First-principles data

At the SevenNet-l3i5 (machine-learned potential) level, beta-Y2Si2O7 (C2/m) (-2% biaxial strain in the (100) plane) shows an energy relative to the unstrained cell of 6.420 meV/atom and a mean in-plane stress, positive in tension of -3.822 GPa.
According to PBE+D3(BJ), CsRbPb2Br6 (P4/mmm) has a hole mass (harmonic mean over directions) of 0.142 m_e.